## WPt2 [Cmcm], (010) surface
DFT-r2SCAN results
work function: 5.24 eV

## C15 CaAl<sub>2</sub> [Fd-3m]
DFT-r2SCAN results
formation energy per atom: -0.36 eV/atom
measured: formation enthalpy -100 kJ/mol

## Sc<sub>7</sub>O<sub>3</sub>N<sub>4</sub> [R-3m]
DFT-r2SCAN results
magnetization M: 0.00 Bohr magnetons per atom

## Ga<sub>5</sub>Al<sub>3</sub>GeO<sub>14</sub> [P1]
DFT-r2SCAN results
volume per atom: 9.3 Å³/atom